Calculations on Inᵢ diffusion in hexagonal AlCV₂ (space group P6₃/mmc, hexagonal) with r²SCAN yield a transition-state indium magnetic moment of 0 μB, a V_rel (saddle point) of 23.5 Å³, a closest In-Al contact in the saddle-point configuration of 2.34 Å and a closest In-V contact in the saddle-point configuration of 2.66 Å.